Simulation summary

At the DLPNO-CCSD(T)/CBS//B3LYP-D4 plus ωB97M-V/SMD solvation level, OH⁻-induced cleavage of the Si-C bond of Si(OH)3-CH2F in water (cluster model of an as-deposited or plasma-treated low-k film) (3 further explicit waters, etchant at 1 mol/L, associative path) (remark: this method missed its lab check; the change with temperature is unreliable) shows a log10(k_Eyring/s⁻¹) per bond at 80 °C with 1 mol/L etchant of -2.6.

According to ωB97M-V/C-PCM//B3LYP-D4, the combined attack of HF and H3O⁺ on a GaF2(H2O)-NHGa(OH)2(H2O) cluster representing GaN with Ga–N bond rupture in aqueous medium (3 further explicit waters, etchant at 1 mol/L, its parts already together, a path on which the metal first binds the new group) (remark: this method missed its lab check; the change with temperature is unreliable; the metal has fewer neighbors than in many solids, so may react far more easily than its film; the metal may hold too few waters; ωB97M-V's barriers on metals are below measured ones; forms with a further bridge, which can be much lower, were left out) has a log10 k (Eyring, per bond, k in s⁻¹, 80 °C, 1 M preassociated etchant) of 5.9.

At the r2SCAN-D4/SMD//B3LYP-D4 level, oxidation of the Si-Si bond of SiH(SiH3)2-SiH3 (Si cluster model) by H2O2(aq) with H3O⁺(aq) (3 further explicit waters, etchant at 1 mol/L, its parts already together, one-step oxidation) (remark: this method missed its lab check; the change with temperature is unreliable; another saddle is lower in this method) shows a log10 k (Eyring, per bond, k in s⁻¹, 80 °C, 1 M preassociated etchant) of -4.4.

According to LC-ωPBE-D3(BJ)/SMD//B3LYP-D4, the aqueous cleavage of the Ge-O bond of GeH3-OH by acid hydrolysis with H3O⁺ (3 further explicit waters, etchant at 1 mol/L, associative path) (remark: this method missed its lab check; the change with temperature is unreliable) has a log10(k_Eyring/s⁻¹) per bond at 80 °C with 1 mol/L etchant of 6.2 and a log10(k_Eyring/s⁻¹) per bond at 160 °C with 1 mol/L etchant of 6.0.

At the PBE0-D3(BJ)/SMD//B3LYP-D4 level, Si–O cleavage by H3PO4 at SiF2-O in the SiF2O(SiH2O) ring (strained-SiO2 cluster model, aqueous) (3 further explicit waters, etchant at 1 mol/L, associative path) (remark: this method missed its lab check; the change with temperature is unreliable) shows a log10(k_Eyring/s⁻¹) per bond at 80 °C with 1 mol/L etchant of 5.2 and a log10(k_Eyring/s⁻¹) per bond at 160 °C with 1 mol/L etchant of 5.9.

At the LC-ωPBE-D3(BJ)/SMD//B3LYP-D4 level, Si–O bond scission in aqueous Si(OH)3-OSi(OH)2F, a molecular model of SiO2, by H2O with the aid of H3PO4 (3 further explicit waters, etchant at 1 mol/L, associative path) (remark: this method missed its lab check; the change with temperature is unreliable) shows a log10(k_Eyring/s⁻¹) per bond at 80 °C with 1 mol/L etchant of 1.4 and a log10(k_Eyring/s⁻¹) per bond at 160 °C with 1 mol/L etchant of 1.3.

According to DLPNO-CCSD(T)/CBS//B3LYP-D4 plus ωB97M-V/SMD solvation, the aqueous cleavage of the Si-N bond of SiF3-NHSiH3 (a cluster model of silicon nitride) by F⁻ (4 further explicit waters, etchant at 1 mol/L, associative path) (remark: this method missed its lab check; the change with temperature is unreliable; ωB97M-V's Si-N barriers are far below those from measured etch rates) has a log10(k_Eyring/s⁻¹) per bond at 80 °C with 1 mol/L etchant of 4.8.

At the PBE0-D3(BJ)/SMD//B3LYP-D4 level, Si–N bond cleavage by aqueous H2F3⁻ in the silicon nitride cluster model Si(NH2)(OH)2-NHSiH3 (3 further explicit waters, etchant at 1 mol/L, associative path) (remark: this method missed its lab check; the change with temperature is unreliable; probably overstates the barrier, as another protonated group would leave first; ωB97M-V's Si-N barriers are far below those from measured etch rates) shows a log10(k_Eyring/s⁻¹) per bond at 80 °C with 1 mol/L etchant of 7.9.

At the ωB97M-V/C-PCM//B3LYP-D4 level, the aqueous oxidation of the Si-H bond of Si-H at a corner of a ten-atom cage cut from silicon and capped with H, as on a (111) face (a cluster model of silicon) by H2O2 with HF (3 further explicit waters, etchant at 1 mol/L, its parts already together, one-step oxidation) (remark: this method missed its lab check; the change with temperature is unreliable) shows a log10 k (Eyring, per bond, k in s⁻¹, 80 °C, 1 M preassociated etchant) of -10.8.

According to ωB97M-V/C-PCM//B3LYP-D4, HF attack on a Si(GeH3)3-OH cluster representing SiGe with Si–O bond rupture in aqueous medium (3 further explicit waters, etchant at 1 mol/L, associative path) (remark: this method missed its lab check; the change with temperature is unreliable) has a log10(k_Eyring/s⁻¹) per bond at 80 °C with 1 mol/L etchant of 0.8.

According to LC-ωPBE-D3(BJ)/SMD//B3LYP-D4, the aqueous cleavage of the Si-C bond of Si(OH)3-CF3 (a cluster model of a low-k film, as made or after a plasma) by acid hydrolysis with H3O⁺ (3 further explicit waters, etchant at 1 mol/L, associative path) (remark: this method missed its lab check; the change with temperature is unreliable; probably too high, as the hydronium must stay beside the bond) has a log10(k_Eyring/s⁻¹) per bond at 80 °C with 1 mol/L etchant of -12.7 and a log10(k_Eyring/s⁻¹) per bond at 160 °C with 1 mol/L etchant of -10.2.

According to ωB97M-V/C-PCM//B3LYP-D4, HF/H3PO4-induced Si–N scission in Si(CH3)3-NHSiH3 (a cluster mimicking SiCN) in aqueous medium (3 further explicit waters, etchant at 1 mol/L, its parts already together, direct path with no adduct) (remark: this method missed its lab check; the change with temperature is unreliable; a lower path may exist; ωB97M-V's Si-N barriers are far below those from measured etch rates) has a log10 k (Eyring, per bond, k in s⁻¹, 80 °C, 1 M preassociated etchant) of 3.6 and a log10 k (Eyring, per bond, k in s⁻¹, 160 °C, 1 M preassociated etchant) of 3.5.

According to r2SCAN-D4/SMD//B3LYP-D4, Sc–O bond rupture upon HF2⁻ attack on the Sc-silicate model compound Sc(OH)2(H2O)-OSi(OH)3 in aqueous media (3 further explicit waters, etchant at 1 mol/L, a path on which the metal first binds the new group) (remark: this method missed its lab check; the change with temperature is unreliable; the metal has fewer neighbors than in many solids, so may react far more easily than its film; the metal may hold too few waters; ωB97M-V's barriers on metals are below measured ones; forms with a further bridge, which can be much lower, were left out) has a log10(k_Eyring/s⁻¹) per bond at 80 °C with 1 mol/L etchant of 6.9.

According to ωB97M-V/C-PCM//B3LYP-D4, F⁻-induced Si–N bond scission in Si(OH)3-NH2 (a cluster representing silicon nitride) in water (6 further explicit waters, etchant at 1 mol/L, associative path) (remark: this method missed its lab check; the change with temperature is unreliable; ωB97M-V's Si-N barriers are far below those from measured etch rates) has a log10(k_Eyring/s⁻¹) per bond at 80 °C with 1 mol/L etchant of 4.9.

According to PBE0-D3(BJ)/SMD//B3LYP-D4, HCl attack on an In(OH)2(H2O)-NHIn(OH)2(H2O) cluster representing InN with In–N bond rupture in aqueous medium (3 further explicit waters, etchant at 1 mol/L, its parts already together, a path on which the metal first binds the new group) (remark: this method missed its lab check; the change with temperature is unreliable; the metal has fewer neighbors than in many solids, so may react far more easily than its film; the metal may hold too few waters; ωB97M-V's barriers on metals are below measured ones; forms with a further bridge, which can be much lower, were left out) has a log10 k (Eyring, per bond, k in s⁻¹, 80 °C, 1 M preassociated etchant) of 4.5.

At the ωB97M-V/C-PCM//B3LYP-D4 level, Si–O bond cleavage in SiH(OSiH3)2–OSiH3 (HSQ cluster model) by HF2⁻ in aqueous solution (3 further explicit waters, etchant at 1 mol/L, associative path) (remark: this method missed its lab check; the change with temperature is unreliable) shows a log10(k_Eyring/s⁻¹) per bond at 80 °C with 1 mol/L etchant of 2.3.